DFT results

r2SCAN+D3(BJ)-ATM+SOC predicts that In$_{4}$NSbAs$_{2}$ (space group Pmm2) has an enthalpy of mixing ΔH$_{mix}$ from the Pmm2 end members In$_{4}$NSb$_{3}$ and In$_{4}$NAs$_{3}$ of -2.485 meV/atom.